Simulation summary

When CoTeO3 in Pnma is calculated with r2SCAN+U and HSE06, the highest polar longitudinal frequency is 733 cm-1.
We ran r2SCAN+U and HSE06 on CaCoF5 in C2/c, no. 15 and found that its highest polar longitudinal frequency is 700 cm-1.
We ran r2SCAN meta-GGA on Rb2O2H2SeCl4 in Cmc2_1, no. 36 and found that its highest polar longitudinal frequency is 3803 cm-1.
When CoSeO4·5H2O in P-1, no. 2 is calculated with r2SCAN+U+rVV10 and HSE06, the highest polar longitudinal frequency is 3668 cm-1.
We ran r2SCAN meta-GGA on perovskite LaZrO2N and found that its highest polar longitudinal frequency is 710 cm-1.
When CoBO3 in R-3c, no. 167 is calculated with r2SCAN+U, the highest polar longitudinal frequency is 1358 cm-1.
When Sb2Se2S in R3m is calculated with r2SCAN and r2SCAN+rVV10, the highest polar longitudinal frequency is 260 cm-1.
We ran r2SCAN meta-GGA on KLaP4O12 in P2_1, no. 4 and found that its highest polar longitudinal frequency is 1323 cm-1.
When YNb3(PO4)6 in R3, no. 146 is calculated with r2SCAN meta-GGA, the highest polar longitudinal frequency is 1285 cm-1.
When BiMnO3 in C2/c is calculated with r2SCAN+U and PBEsol+U, the highest polar longitudinal frequency is 607 cm-1.
We ran r2SCAN meta-GGA on monoclinic Cu2GeS3 in Cc, no. 9 and found that its highest polar longitudinal frequency is 408 cm-1.
We ran r2SCAN meta-GGA on AgAlP2S6 in Fdd2, no. 43 and found that its highest polar longitudinal frequency is 614 cm-1.
When LaY7O12 in I2_12_12_1, no. 24 is calculated with r2SCAN meta-GGA, the highest polar longitudinal frequency is 612 cm-1.
We ran r2SCAN meta-GGA on Pb4TiO6 in Cc, no. 9 and found that its highest polar longitudinal frequency is 767 cm-1.
When YAuO3 in P21/m is calculated with r2SCAN meta-GGA, the highest polar longitudinal frequency is 710 cm-1.
When BaNd2CuO5 in P4/mbm is calculated with r2SCAN and HSE06, the highest polar longitudinal frequency is 652 cm-1.